Computed values

## gaseous CoClBr2, name: dibromochlorocobalt
B2GP-PLYP-D3(BJ)//ωB97X-D3(BJ) results
remark: the triplet is spin-contaminated, so the true gap may differ much
electronic energy of the triplet relative to the quintet: 0.47 eV